[r2SCAN+rVV10] amorphous SiO2 with 4.1 OH per nm², band of the skeletal bend at Si bonded to C and three O (the higher in wavenumber of 2 such; one mode per cell) at the reacting site after the step O-H* + SiPh(OMe)3 → O-SiPh(OMe)2* + MeOH, 1.5 nm² cell (remark: not checked against measurements; one small patch, and a learned potential made the glass; the product may have lower forms; less sure, as it couples to atoms that were held): infrared intensity I⊥ (per cell, field perpendicular to the surface plane) = 15 km/mol
[DFT-PBEsol] Si(100)-(2×1), with one H on each dimer atom, band of the symmetric C-H stretch of CH2 bonded to C and Si (mixed with the symmetric C-H stretch of CH2 bonded to two C; one mode per cell) at the reacting site after the step Si-H* + Si(nPr)Cl3 → Si-Si(nPr)Cl2* + HCl, 1.2 nm² cell (remark: not checked against measurements; the product may have lower forms; rough, from few k-points): absolute IR intensity A per cell (E ∥ surface, both directions summed) = 16 km/mol
[DFT-PBEsol] β-Si3N4(0001) with surface densities of 6.0 nm⁻² for NH2 and 6.0 nm⁻² for NH, band of the wag of NH2 bonded to Mo (mixed with the Mo-N stretch of NH2 bonded to Mo; one mode per cell) at the reacting site after the step N-MoCl4* + NH3 → N-MoCl3(NH2)* + HCl (earlier: MoCl5 binds at N-H and loses Cl as HCl; one surface proton had also moved), 1.5 nm² cell (remark: not checked against measurements; the product may have lower forms; less sure, as it couples to atoms that were held): infrared intensity I⊥ (per cell, field perpendicular to the surface plane) = 8.7 km/mol
[DFT-PBEsol] GaN(0001), with three F for every four top Ga atoms, band of the Ga-F stretch of F bonded to Ga (3 modes per cell), 1.0 nm² cell (remark: not checked against measurements; the slab has an unscreened polarization field): infrared intensity I⊥ (per cell, field perpendicular to the surface plane) = 75 km/mol
[DFT-PBEsol] hydroxylated monoclinic HfO2(-111) with terminal and bridging OH densities of 2.3 and 2.3 nm⁻² respectively, band of the Si-O stretch of O bonded to Hf and Si (one mode per cell) at the reacting site after the step O-H* + SiMe2(NMe2)2 → O-SiMe2(NMe2)* + HNMe2, 1.3 nm² cell (remark: not checked against measurements; the product may have lower forms): infrared intensity I⊥ (per cell, field perpendicular to the surface plane) = 130 km/mol
[DFT-PBEsol] AlN(10-10) with 1 ML NH2 atop surface Al and 1 ML H atop surface N (one per site), band of the Al-N stretch of NH2 bonded to Al (mixed with the motion of the slab's own bonds; one mode per cell) at the reacting site after the step N-H* + Hf(NEtMe)4 → N-Hf(NEtMe)3* + HNEtMe, 0.9 nm² cell (remark: not checked against measurements; the product may have lower forms): infrared intensity I⊥ (per cell, field perpendicular to the surface plane) = 10 km/mol
[rev-vdW-DF2] (OH + H)/Ge(100)-(2×1) with one pair on every dimer and all pairs oriented alike along the row, band of the bend of GeH bonded to three Ge (2 modes per cell) at the reacting site before the step O-H* + Hf(NMe2)4 → O-Hf(NMe2)3* + HNMe2, 1.3 nm² cell (remark: not checked against measurements): infrared intensity I⊥ (per cell, field perpendicular to the surface plane) = 0.5 km/mol